Computed values

Within r2SCAN+SOC, YCu$_4$Zn$_2$ (I4/mmm) is found to have a near-Fermi-level density of states (DOS, window half-width ≈ 0.2 eV) of 0.449 states/eV per atom.